Simulation summary

Q: What does LDA give for a neutral Hf vacancy (site 2 of 2) in ordered Hf0.75Zr0.25S2 (C2/m) (24-atom supercell) (remark: doubtful: the moment doesn't fit the electron count, so bands are partly filled on this k-mesh)?
A: The total spin magnetic moment of the cell is 0.585 Bohr magnetons and the largest single-site spin moment (m_max) is 0.078 Bohr magnetons.

Q: What does PBE give for Hg on the Ga site in AlGaO3 (R3c) (1 out of 8)?
A: The total spin magnetic moment of the cell is 0.998 Bohr magnetons and the largest single-site spin moment (m_max) is 0.149 Bohr magnetons.

Task: estimate the PBEsol result for In on the Mg site in CoMgGeO4 (Imma) (1 out of 4) (remark: doubtful).
Answer: total spin magnetic moment of the cell 0.001 Bohr magnetons and largest single-site spin moment (m_max) 2.241 Bohr magnetons

Q: What does r²SCAN+rVV10 give for Bi on the Te site (site 1 of 4) in ordered CdSe0.2Te0.8 (R3m) (1 out of 16) (remark: doubtful: the moment doesn't fit the electron count, so bands are partly filled on this k-mesh)?
A: The total spin magnetic moment of the cell is 0.778 Bohr magnetons and the largest single-site spin moment (m_max) is 0.183 Bohr magnetons.

Q: What does TASK give for In on the Sn site in TiSn2GeSe8 (P-4) (1 out of 4)?
A: The total spin magnetic moment of the cell is 0.997 Bohr magnetons and the largest single-site spin moment (m_max) is 0.076 Bohr magnetons.

Q: What does r²SCAN give for F on the O site (site 2 of 4) in TiZr2HfO8 (P2) (1 out of 32)?
A: The total spin magnetic moment of the cell is 1 Bohr magnetons and the largest single-site spin moment (m_max) is 0.207 Bohr magnetons.

Task: estimate the PBEsol result for a neutral N vacancy (site 2 of 8) in Sn3Ge2SiN8 (Pm) (28-atom supercell) (remark: doubtful).
Answer: total spin magnetic moment of the cell 0.283 Bohr magnetons and largest single-site spin moment (m_max) 0.051 Bohr magnetons

Q: What does LDA give for P substituting for O (6-fold site) in Mg2H2O3 (P-3m1) (1 in 12) (remark: doubtful)?
A: The total spin magnetic moment of the cell is 0.000 Bohr magnetons and the largest single-site spin moment (m_max) is 0.000 Bohr magnetons.

Q: What does WC give for F on the O site (site 2 of 3) in PZT 50/50 (I4mm) (with 16.7% fluorine) (remark: doubtful: the moment doesn't fit the electron count, so bands are partly filled on this k-mesh)?
A: The total spin magnetic moment of the cell is 0.855 Bohr magnetons and the largest single-site spin moment (m_max) is 0.550 Bohr magnetons.

Q: What does HSEsol give for neutral antisite Si on the Cr sublattice in a sheet of chromium silicon telluride (30-atom supercell)?
A: The total spin magnetic moment of the cell is 14 Bohr magnetons and the largest single-site spin moment (m_max) is 3.440 Bohr magnetons.

Task: estimate the r²SCAN result for a neutral N self-interstitial in AlIn2ScN4 (Cmmm) (32-atom supercell) (remark: doubtful: the moment doesn't fit the electron count, so bands are partly filled on this k-mesh).
Answer: total spin magnetic moment of the cell 0.502 Bohr magnetons and largest single-site spin moment (m_max) 0.133 Bohr magnetons

Task: estimate the PBEsol+D3 result for Sb on the Si site in stishovite (silica) (P4_2/mnm) (1 out of 8) (remark: doubtful).
Answer: total spin magnetic moment of the cell 0.452 Bohr magnetons and largest single-site spin moment (m_max) 0.141 Bohr magnetons

Q: What does PBE+D3(BJ) give for Cl on the Se site (next to 3 Hf) in SnHfSe4 (P-3m1) (1 out of 16) (remark: doubtful)?
A: The total spin magnetic moment of the cell is 0.331 Bohr magnetons and the largest single-site spin moment (m_max) is 0.049 Bohr magnetons.

Task: estimate the r²SCAN result for F on the O site (2-fold site) in alpha-Sr3P2O8 (R-3m) (with 12.5% fluorine).
Answer: total spin magnetic moment of the cell 1 Bohr magnetons and largest single-site spin moment (m_max) 0.286 Bohr magnetons

Task: estimate the r²SCAN result for a neutral Sr vacancy in GaSr6N5 (P6_3/mcm) (24-atom supercell).
Answer: total spin magnetic moment of the cell 2 Bohr magnetons and largest single-site spin moment (m_max) 0.712 Bohr magnetons

Q: What does LDA give for Sn on the Bi site (next to 6 S) in Bi2MnS2Te2 (R3m) (with 12.5% tin)?
A: The total spin magnetic moment of the cell is 19 Bohr magnetons and the largest single-site spin moment (m_max) is 4.561 Bohr magnetons.